compound; symmetry; functional; density of states at the Fermi level [per eV per atom]
Ni9AlSi2; P4/mmm; r²SCAN; 0.62
BaAgZn2; Pmmn; r²SCAN; 0.51
MoFeP2; No. 194; r²SCAN; 0.32
BaPdAg2Ga4; No. 166; r²SCAN; 0.41